DFT results

Q: What does AM05 give for ZrTiH2 (Pmmm)?
A: The E_f is -0.45 eV per atom.

Q: What does SevenNet-0 (machine-learned potential) give for Sn3HfO8 (Cmmm)?
A: The E_f is -2.15 eV per atom.

Q: What does GGA-PBEsol give for intermetallic WCo6 (I4/mmm)?
A: The E_f is 0.09 eV per atom.

Q: What does SCAN give for Ni2Ti2N3F3 (R3) (remark: doubtful: it includes the strain energy of another functional's geometry)?
A: The E_f is -1.73 eV per atom.

Task: estimate the PBE+U result for lithium manganese oxide (Li4Mn3O8) (R-3m).
Answer: E_f -2.10 eV per atom

Q: What does MACE-MPA-0 (machine-learned potential) give for Y4AsO4Cl (P2/m)?
A: The E_f is -3.07 eV per atom.

Q: What does PW91 give for In5P2As2Sb (I-4m2) (remark: doubtful: it includes the strain energy of another functional's geometry)?
A: The E_f is -0.18 eV per atom.

Q: What does GGA-PBEsol give for CaLa3As3S (P-6m2)?
A: The E_f is -1.31 eV per atom.